Calculated properties

* Rh$_{2}$InAl(001) surface (P4/mmm): r2SCAN surface energy γ 1.57 J m-2
* Sr$_{16}$Cr$_{7}$SnW$_{8}$O$_{48}$ (R3): r2SCAN+U volume per atom 12.3 Å^3/atom
* RbY$_{3}$S$_{4}$(0001) surface (R$\bar{3}$m), alternative termination: r2SCAN+rVV10 surface energy γ 0.80 J m-2
* Co$_{3}$Al$_{5}$O$_{12}$ (R3): r2SCAN heat of formation -2.55 eV per atom
* ZrTa2SnC2 (P-3m1): r2SCAN bulk elastic modulus 172 GPa
* Lu$_{3}$Si$_{2}$ (P4/mbm): r2SCAN volume per atom 21.6 Å^3/atom
* BiSbSeS$_{2}$ (Pnma): vdW-DF-cx ρ 6.23 g cm⁻³, ΔE vs. competing phases 14 meV/atom
* SiSeS (P2$_{1}$/c): optB86b-vdW interlayer sliding barrier 1.59 meV/Å², energy barrier for interlayer sliding at the more resistant gap if two exist 1.59 meV/Å²